DFT results

- PdNi in R-3m, constrained to the NiFe lattice: PBEsol density of states within about 0.2 eV of the Fermi level 1.439 states/eV per atom, mean Fermi velocity 3.093 10⁵ m/s, spin polarisation near the Fermi level -57.24 %, largest spin moment on one atom 0.698 μB
- W2S3Se in Cm: vdW-DF-C09 calculated band gap 0.87 eV
- MgLaYO4 in I4mm, at 4 GPa: PET-MAD-S 1.6 (machine-learned potential) volume 12.3 Å³ per atom
- ScBiSnSe$_{4}$, freestanding sheet: LDA (remark: doubtful) ionization potential 6.13 eV